Simulation summary

| formula | symmetry | functional | remark | highest optical phonon frequency at Γ [cm^-1] |
|---|---|---|---|---|
| W<sub>4</sub>Se<sub>5</sub>Te<sub>3</sub> | P3m1 | r2SCAN+rVV10 | without LO-TO splitting | 301 |